RuRhCo2 (Cmmm), -0.8% biaxial strain parallel to (001) | r²SCAN+rVV10 | net magnetic moment μ 1.54 μB/atom
ScFe2O4 (I4_1/a) | r²SCAN | net magnetic moment μ 0.00 μB/atom
CrTi4NbN6 (P-3m1) | LAK | net magnetic moment μ 0.19 μB/atom
CdNiS2 (R3m) | PW91 | net magnetic moment μ 0.29 μB/atom
FeOs2VO8 (Cmcm) | r²SCAN | net magnetic moment μ 0.33 μB/atom
Ti3VO8 (P-4m2), uniaxial [001] strain of -1.5% | GGA-PBE | net magnetic moment μ 0.08 μB/atom
VSnS4 (P2/m), +0.8% uniaxial strain along [001] | PBE+D3(BJ) | net magnetic moment μ 0.12 μB/atom
Na2InCrO4 (C2/m), +1.5% biaxial strain parallel to (001) | r²SCAN | net magnetic moment μ 0.38 μB/atom
LaMn3Si2 (P6/mmm) | GGA-PBEsol | net magnetic moment μ 0.90 μB/atom
TiMnO4 (Cmmm) | r²SCAN | net magnetic moment μ 0.50 μB/atom
InCrO3 (R3c), +1% biaxial strain in the (10-10) plane | vdW-DF2 | net magnetic moment μ 0.60 μB/atom
SrAuMnAs2 (I-4m2) | LAK | net magnetic moment μ 0.83 μB/atom
ordered Ba1.5Sr1.5MnN3 (P-6) | GGA-PBEsol | net magnetic moment μ 0.15 μB/atom
CaCoNiAs2 (I-4m2) | LAK | net magnetic moment μ 0.36 μB/atom
MnZnOS (P3m1), -2.25% uniaxial strain along [0001], other dimensions held | TASK | net magnetic moment μ 1.25 μB/atom
Co2RuNi (P-6m2) | GGA-PBE (remark: not the ground state) | net magnetic moment μ 0.87 μB/atom
lithium niobate-type iron(II) titanate, fixed MnTiO3 cell | vdW-DF-C09 | net magnetic moment μ 0.00 μB/atom
Co3NiGe2 (Pm), shear strain of +3% between the [100] and [010] directions | vdW-DF-cx | net magnetic moment μ 0.18 μB/atom
Ce2RuAlO6 (P4/mmm), under 10 GPa pressure | GGA-PBEsol | net magnetic moment μ 0.12 μB/atom
spinel manganese gallate | r²SCAN | net magnetic moment μ 0.00 μB/atom
SrFeCO2 (P4/mmm), ferromagnetic configuration | HSE | net magnetic moment μ 0.37 μB/atom
Sr2Pd2NiBi4 (I4/mmm) | GGA-PBE | net magnetic moment μ 0.00 μB/atom
Fe2O3 (R-3c), +2% uniaxial strain along [11-20] | GGA-PBE | net magnetic moment μ 0.40 μB/atom; vs experiment: unstrained Fe2O3 (α (hematite), R-3c): saturation moment per atom = 0.002 μB (in a saturating field, along perpendicular to [111], weak ferromagnetic moment of canted antiferromagnet)
MnFeSSe, sheet | WC (remark: doubtful) | net magnetic moment μ 0.28 μB/atom